Simulation summary

Q: What does r²SCAN on HSE06 geometries give for an Al atom occupying a Zn lattice site adjacent to a N atom occupying an O lattice site (AlZn–NO) in InGaZnO<sub>4</sub> (IGZO) in P2/m (Ga and Zn ordered in rows, charge +1, spin 1/2, on the O site with 2 Ga and 2 Zn at a mean 2.03 Å, about Cs symmetry, nucleus: O with 2 Ga at 1.92 Å, 1 Zn at 2.03 Å and 1 Al at 2.22 Å, 2.79 Å from the atom with the most spin) (remark: in a test radical the isotropic part was over 25% off the all-electron value)?
A: The isotropic ¹⁷O hyperfine coupling a is -16.3 MHz and the axial ¹⁷O hyperfine coupling b (A∥ = a + 2b) is -4.79 MHz.

Q: What does rev-vdW-DF2//r²SCAN+rVV10 give for the reaction APTES → C9H22NO3Si* + H* (by N-H scission, with the H going to the surface's N; APTES = (3-aminopropyl)triethoxysilane) on bare TiN(100) slab (supercell area of 1.16 nm²) (remark: not checked against measurements; the product is barely a minimum)?
A: The reaction energy (from the separated reactants to the adsorbed products) is -1.11 eV.

Task: estimate the r²SCAN+rVV10 on rescaled rev-vdW-DF2 geometries result for atomic S on the Si-terminated tetragonal MoSi2(112) surface (most favorable site, 1.2 S atoms nm⁻²) (remark: the same calculation in rev-vdW-DF2 missed its lab check on pure metals).
Answer: adsorption energy (S taken from gaseous H2S minus H2, negative if exothermic) -1.33 eV

Q: What does transition-state theory on HSE06-D3(BJ)//r²SCAN+rVV10 with a ωB97M-V cluster correction give for the etch step (*Si)3Si• + BCl3(g) → (*Si)3SiCl + BCl2(g) (the dangling bond taking Cl from BCl3) on mono-F-terminated Si(111), one F per top-layer Si (cell area 1.15 nm²) (remark: r2SCAN+rVV10 missed its lab check on barriers; semilocal DFT tends to lower or remove radicals' barriers; the products lie above the transition state)?
A: The log10 of the rate of crossing the barrier in s⁻¹ (from the gas at 1 Torr, per free site, 25 °C) is -15.2, the log10 of the rate of crossing the barrier in s⁻¹ (from the gas at 1 Torr, per free site, 250 °C) is -7.6, the log10 of the rate of crossing the barrier in s⁻¹ (from the gas at 1 Torr, per free site, 600 °C) is -3.3, the log10 of the rate constant of crossing the barrier in s⁻¹ (from the adsorbed state, 25 °C) is -9.1, the log10 of the rate constant of crossing the barrier in s⁻¹ (from the adsorbed state, 250 °C) is 0.3 and the log10 of the rate constant of crossing the barrier in s⁻¹ (from the adsorbed state, 600 °C) is 5.3.

Q: What does RPBE//rev-vdW-DF2 give for atomic C adlayer on Si-terminated TaSi<sub>2</sub>(10-12) (A = 1.53 nm²) (remark: not checked against measurements; the surface itself rearranges)?
A: The mean formation energy per adsorbate (0.7 per nm², against CH4(g) and H2(g)) is 2.26 eV, the mean formation energy per adsorbate (2.0 per nm², against CH4(g) and H2(g)) is 2.20 eV, the mean formation energy per adsorbate (3.9 per nm², against CH4(g) and H2(g)) is 2.21 eV, the mean formation energy per adsorbate (5.9 per nm², against CH4(g) and H2(g)) is 2.30 eV and the mean formation energy per adsorbate (10.5 per nm², against CH4(g) and H2(g)) is 2.48 eV.

Q: What does RPBE//r²SCAN+rVV10 give for the reaction O-SiH2(NHtBu)* + H2O → O-SiH2(OH)* + tBuNH2 (co-reactant's ligand exchange; following O-H* + SiH2(NHtBu)2 → O-SiH2(NHtBu)* + tBuNH2; the grafted Si is bonded to one O of the surface) on α-cristobalite SiO<sub>2</sub>(101) with 4.9 single Si-OH groups per nm² (surface supercell of 1.63 nm²) (remark: not checked against measurements)?
A: The adsorption energy before reaction (negative if bound) is -0.36 eV, the reaction energy (from the separated reactants to the separated products) is -0.69 eV, the reaction energy (from the separated reactants to the adsorbed products, before desorption) is -0.95 eV and the desorption energy of the gaseous product is 0.26 eV.

Q: What does HSE06 hybrid DFT give for one added water molecule (whole or as two hydroxyls) in amorphous In-Zn oxide (In:Zn = 1:5) (at a site beside a void where it rests at charge 0 as two hydroxyls, with O bonded to Zn at 1.94 Å, Zn at 2.08 Å, Zn at 2.12 Å, and O bonded to Zn at 1.95 Å, Zn at 1.99 Å, Zn at 2.44 Å) (remark: a learned potential made the glass; not checked against measurements, and a related check on crystals missed; one site in one model; includes a lasting rearrangement of the glass)?
A: The energy as two hydroxyls less that as the whole molecule is -0.91 eV.

Q: What does PBEsol + Landauer transport give for interstitial C at the asymmetric 53° grain boundary (12 -10 -2 3)/(-4 -6 10 13) in hcp Ru (site ranked 37 of 123 from the most stable by a learned potential, 0.77 solute atoms per nm²) (remark: the same calculation in r2SCAN missed its lab check on pure metals' clean boundaries)?
A: The specific resistance added to the clean boundary's is -0.015 fΩ m², the specific resistance is 0.772 fΩ m², the mean electron reflection probability (incident from the (12 -10 -2 3) grain) is 51.3 %, the mean electron reflection probability (incident from the (-4 -6 10 13) grain) is 58.6 % and the Landauer conductance per area is 0.7112 ×10¹⁵ S/m².

Task: estimate the HSE06 hybrid DFT result for Si on N's site in wurtzite AlN in P63mc (net spin 1 μB at charge +4 and 2 μB at charge +3) (remark: it has rearranged away from the named sites; one charge is never the lowest (negative U); an unsure charge correction; one vibration describes it poorly; such values missed their lab check).
Answer: Huang Rhys factor (charge +4, from the geometry of charge +3) 27, effective phonon energy (charge +4, along the +4/+3 configuration coordinate) 43 meV, Huang Rhys factor (charge +3, from the geometry of charge +4) 54, effective phonon energy (charge +3, along the +4/+3 configuration coordinate) 34 meV and emission width at 0 K (electron capture at charge +4) 0.47 eV

Q: What does B2GP-PLYP-D3(BJ)//ωB97X-D3(BJ) give for the vapor-phase elimination of atomic O from OsO<sub>3</sub>F<sub>2</sub> to give OsO<sub>2</sub>F<sub>2</sub> (remark: not checked against measurements)?
A: The bond dissociation energy at 0 K is 3.97 eV.

Q: What does rev-vdW-DF2 give for Pt_Mo in free-standing monolayer 2H-MoSe<sub>2</sub> (remark: a lower bound, as the guest's own compounds aren't counted; not checked against measurements)?
A: The formation energy when neutral (Mo-rich, with Pt from fcc Pt) is 3.87 eV and the formation energy when neutral (Se-rich, with Pt from fcc Pt) is 2.03 eV.

Task: estimate the RPBE//rev-vdW-DF2 result for scission of SiH<sub>3</sub>CH<sub>3</sub>* into SiH<sub>2</sub>CH<sub>3</sub>* and H* on the (011) face of PtSi terminated by Si (axes b < a < c) (remark: not checked against measurements).
Answer: reaction energy (each species adsorbed separately) -1.32 eV

Q: What does DD-RSH-CAM give for interstitial B (B<sub>i</sub>) in zeta-niobia (remark: a lower state may be missing; a further charge may be stable; this method missed its lab check)?
A: The highest stable charge is 3 e and the lowest stable charge is 0.00 e.

Q: What does LAK ΔSCF on r²SCAN geometries give for an In atom (with a share of the trapped electrons; neighbours O at 2.08, 2.17, 2.22 and 2.25 Å; nearest metal In at 3.04 Å; 1.56 Å from the defect) at an O vacancy (charge 0; the missing O was bonded to 4 In; nearest metals In at 1.6 Å, In at 1.8 Å, In at 2.4 Å, In at 2.5 Å and In at 3.7 Å) in amorphous form of In<sub>2</sub>O<sub>3</sub> (remark: not checked against measurements; a learned potential made the glass)?
A: The core-level In 3d binding-energy shift (relative to its element's mean in the defect-free film) is -0.45 eV.

Task: estimate the PBEsol on HSE06 geometries result for C on O's site in monoclinic ZrO2 in P21/c (charge +1, spin 1/2, on the O site with 3 Zr at a mean 2.09 Å, about C1 symmetry, nucleus: Zr with 7 O at 2.04 to 2.31 Å, 3.22 Å from the atom with the most spin) (remark: this charge is never the stable one; the isotropic part lacks core polarization).
Answer: axial ⁹¹Zr hyperfine coupling b (A∥ = a + 2b) -1.85 MHz

Task: estimate the optB88-vdW//rev-vdW-DF2 result for the splitting of Ru(CO)<sub>5</sub>* into Ru(CO)<sub>4</sub>* and CO* on the RuAl(100) surface with aluminum as the outermost layer (remark: the same calculation in rev-vdW-DF2 missed its lab check).
Answer: activation barrier from the adsorbed reactant 0.13 eV and energy of the transition state relative to the gas-phase reactant -2.03 eV

Task: estimate the r²SCAN ΔSCF on r²SCAN+rVV10 geometries result for an Al atom (bonded to 3 N of the surface) of reacted AlCl3 (split into Al (on N) and 3 × Cl (on Si)) on clean (0001) surface of β-Si<sub>3</sub>N<sub>4</sub> (coverage = 0.67/nm2) (remark: its lab check passed, but had no case like this; the surface is metastable, as it has a lower form; its calibration, in a metal, may not carry over; other products may be lower).
Answer: core-level Al 2p3/2 binding energy (from the vacuum level of the adsorbate-free surface, calibrated to one measured line) 80.71 eV

Task: estimate the PBEsol on r²SCAN geometries result for the APB on (112) in GaN (gallium(III) nitride) in F-43m (translation state displaced in-plane from the ideal structure, arithmetic mean of two crystallographically distinct boundaries) (remark: not checked against measurements; the two boundaries charge each other, so it depends on their spacing).
Answer: fault energy 3606 mJ/m²

Task: estimate the scalar-relativistic r²SCAN result for a neutral Sn atom interacting with a neutral Ta atom in vacuum (lowest electronic state found, interaction energy divided by the bare nuclear Coulomb repulsion) (remark: not checked against measurements; lacks spin-orbit coupling, which matters here).
Answer: screening function (1.1 Å apart) 0.00376, screening function (1.2 Å apart) 0.00269, screening function (1.3 Å apart) 0.00191, screening function (1.4 Å apart) 0.00135, screening function (1.5 Å apart) 0.000950 and screening function (1.6 Å apart) 0.000660

Task: estimate the ωB97M-V//r²SCAN+rVV10 result for the reaction O-H* + Ru(tmm)(CO)3 → O-Ru(CO)3(tmm·H)* (Ru(tmm)(CO)3 = tricarbonyl(trimethylenemethane)ruthenium) at a full inhibitor layer of bis(dimethylamino)dimethylsilane (bound by SiMe2(NMe2)2 + H* → SiC4H12N* + C2H7N; 1.7 per nm²) on amorphous HfO<sub>2</sub> surface bearing 6.7 OH groups per nm² (supercell area of 1.19 nm²) (remark: not checked against measurements; one patch of a glass that a learned potential made).
Answer: transition-state energy (relative to the separated reactants) 1.67 eV, activation barrier (from the adsorbed state) 2.31 eV, shift of the transition-state energy by the inhibitor (inhibited less uninhibited surface, each at its best site) 1.12 eV and reaction energy (from the separated reactants to the adsorbed products) 0.96 eV

Q: What does r2SCAN meta-GGA give for an O atom (bonded to 2 In and 2 Zn; 2.84 Å from the defect) at an O vacancy holding one H (charge +1; as H on metal; the missing O was bonded to 3 In and 1 Zn; nearest metals Zn at 1.7 Å, In at 2.2 Å, In at 2.5 Å, In at 2.6 Å and In at 3.4 Å) in amorphous In-Ga-Zn oxide (In:Ga:Zn = 3:1:2) (remark: not checked against measurements; a learned potential made the glass; includes a lasting rearrangement of the glass; without the cell's charged background, about 0.2 eV higher per unit of positive charge; with the core hole its sign may differ)?
A: The initial-state O 1s binding-energy shift (relative to its element's mean in the defect-free film) is -0.23 eV and the initial-state O 1s binding-energy shift (relative to the same atom without the defect) is -0.02 eV.

Q: What does transition-state theory on HSE06-D3(BJ)//r²SCAN+rVV10 give for the reaction [C2H3O2]* + MoO2Cl2 → Cl* + [C2H3O2]MoO2Cl* at a full inhibitor layer of acetic acid (bound by AcOH + OH* → C2H3O2* + H2O; 5.4 per nm²), less one molecule per cell, on amorphous Al<sub>2</sub>O<sub>3</sub> surface bearing 7.2 OH groups per nm² (10 Pa gas pressure, 1.11 nm² cell) (remark: not checked against measurements; one patch of a glass that a learned potential made; the product can fall back, so it assumes a further step that takes 1 s; the reference layer relaxed to a lower form; the slab has a lower form; with estimated vibrations)?
A: The log10 of the net rate per site in s⁻¹, ignoring competing reactions (250 °C) is -11.3, the log10 of the net rate per site in s⁻¹, ignoring competing reactions (400 °C) is -11.9 and the log10 of the net rate per site in s⁻¹, ignoring competing reactions (550 °C) is -12.3.

Task: estimate the CCSD(T)//ωB97X-D3(BJ) result for the dissociative (e,2e) reaction of gas-phase GeBr<sub>2</sub>I<sub>2</sub> leading to neutral GeBrI<sub>2</sub> and the Br⁺ ion (remark: not checked against measurements).
Answer: thermochemical threshold energy at 0 K 14.64 eV

Q: What does rev-vdW-DF2//r²SCAN+rVV10 give for the reaction Hf(acac)2* + 2 F* → Hf vacancy + HfF2(acac)2(g) at a top Hf atom (originally bonded to already come out onto the surface, 6.3 Å from its site, and has 6 F) on F-covered monoclinic HfO<sub>2</sub>(-111), 18.3 F atoms/nm² (1.31 nm² cell of a rebuilt version of the surface) (remark: not checked against measurements; the surface has many rebuilt forms, and lower ones may exist; the surface is metastable, as it has a lower form)?
A: The desorption energy of the etch product is 3.24 eV.